Calculated properties

With r2SCAN+D3, we obtain for CaGa2O4 [#33] a high-frequency dielectric constant of 3.30.
With BLYP, we obtain for BaY2ZnO5 [#62] a high-frequency dielectric constant of 4.40.
When CsI (Pm-3m) is measured, the electronic permittivity is 3.09 (CsCl type). Calculations on B2 CsI with r2SCAN+rVV10 yield a high-frequency dielectric constant of 3.22.
With r2SCAN, we obtain for Na2SO4-V (on the r2SCAN+D4 structure) a high-frequency dielectric constant of 2.20.